1. O-vacancy defect near the interface of an amorphous La2O3 film on amorphous SiO2, d = 6.0 Å from interface 1 into a-SiO2, local coordination 2 × Si: TASK (remark: one site in one model; a metastable level in HSE06; the same calculation in HSE06 missed its lab check) transition level above valence band of amorphous La2O3 (-1/-2) 4.08 eV